Calculated properties

crystal  symmetry  method  result
Li2AgPuCl8  P-1, no. 2  r²SCAN+rVV10  hole mass mh at 2 degrees from [1−10] 1.0 m₀; effective mass of holes at 2° to the ab-plane normal 5.3 m₀
CaLaAsS  R3m  r²SCAN+rVV10  ab-plane hole mass 0.80 m₀; hole effective mass along c 1.0 m₀